DFT results

## cobaltite (CoAsS), (010) surface, 11.0-Å-thick slab
mTASK results
ionization potential: 4.96 eV

## GaFe6Ge in P-6m2, #187, Ge(Fe)^{0} (site 2 of 2), 24-atom host supercell
PBEsol results
density of states within about 0.4 eV of the Fermi level: 0.844 states/eV per atom
spin polarisation near the Fermi level: -23.84 %
net spin moment of the cell: 33.52 μB
largest spin moment on one atom: 2.119 μB